First-principles data

Zn at the Σ3 symmetric tilt boundary with (112) boundary plane and [1-10] tilt axis in fcc Ir, solute coverage of one atom per 0.72 nm² by r²SCAN (remark: not checked against measurements) -> E(solute at its most stable site on either fracture surface) − E(solute on a substitutional site in bulk Ir) -1.22 eV